Mg3Cd4 (C2/m) was studied in LDA, where its average bond length from Cd to its 12 closest atoms equals 3.053 Å.